GGA-PBE gives LiInS2 (lithium thioindate) (P3m1) a lowest Γ-point phonon frequency excluding acoustic modes (imaginary reported as negative) of 58.75 cm⁻¹.
PET-OMat-S (machine-learned potential) gives IrCoNi2Si8 (P4mm) a lowest Γ-point phonon frequency excluding acoustic modes (imaginary reported as negative) of 82.03 cm⁻¹.
PET-OMAD-S (machine-learned potential) gives Ga2AlBAs4 (P3m1) (-1.5% uniaxial strain along [1-100]) a lowest Γ-point phonon frequency excluding acoustic modes (imaginary reported as negative) of 46.78 cm⁻¹.
GFN1-xTB (tight binding) predicts that Sn3Ge5 (P3m1) has a lowest Γ-point phonon frequency excluding acoustic modes (imaginary reported as negative) of 20.21 cm⁻¹.
EAM (force field) gives PdPt (P4/mmm) (on the lattice of NiPt) a lowest Γ-point phonon frequency excluding acoustic modes (imaginary reported as negative) of 175.0 cm⁻¹.
GFN1-xTB (tight binding) gives hexagonal-diamond Ge (P63/mmc) (+1% uniaxial strain along [11-20], other dimensions held) a lowest Γ-point phonon frequency excluding acoustic modes (imaginary reported as negative) of 49.66 cm⁻¹.
PET-OMat-S (machine-learned potential) gives cubic boron arsenide (F-43m) (+2.25% shear strain between [001] and [110]) a lowest Γ-point phonon frequency excluding acoustic modes (imaginary reported as negative) of 677.6 cm⁻¹.
PBE+D3(BJ) predicts that WMo3Se8 (P-6m2) has a lowest Γ-point phonon frequency excluding acoustic modes (imaginary reported as negative) of 19.58 cm⁻¹, a mean clamped-ion dielectric constant of 14.02 and a mean long-wavelength refractive index of 3.744.
rev-vdW-DF2 gives GeC (germanium carbide) (P-6m2) a lowest Γ-point phonon frequency excluding acoustic modes (imaginary reported as negative) of 20.50 cm⁻¹.
PBEsol+D3 predicts that CaCdCl4 (C2/m) has a lowest Γ-point phonon frequency excluding acoustic modes (imaginary reported as negative) of 51.55 cm⁻¹.
GGA-PBEsol gives ScInGaN3 (P3m1) a lowest Γ-point phonon frequency excluding acoustic modes (imaginary reported as negative) of 110.2 cm⁻¹, a mean clamped-ion dielectric constant of 9.442 and a mean long-wavelength refractive index of 3.073.
PET-MAD-S 1.6+D3(BJ) (machine-learned potential) predicts that TiO2 (titanium dioxide) (P42/nmc) has a lowest Γ-point phonon frequency excluding acoustic modes (imaginary reported as negative) of -63.77 cm⁻¹.
PET-OMat-S (machine-learned potential) gives YSc2Al2N5 (R3m) a lowest Γ-point phonon frequency excluding acoustic modes (imaginary reported as negative) of 97.74 cm⁻¹.
SevenNet-0 (machine-learned potential) gives alpha-gallium (-3.6% biaxial strain in the (001) plane, other dimensions held) (remark: doubtful: it relaxed to a cell whose proportions differ from the given one's by over 8%) a lowest Γ-point phonon frequency excluding acoustic modes (imaginary reported as negative) of 61.56 cm⁻¹.
GGA-PBEsol predicts that InGaAlP3 (P3m1) has a lowest Γ-point phonon frequency excluding acoustic modes (imaginary reported as negative) of 57.76 cm⁻¹.
r²SCAN gives SnCdSe2 (P4/mmm) a lowest Γ-point phonon frequency excluding acoustic modes (imaginary reported as negative) of 39.10 cm⁻¹.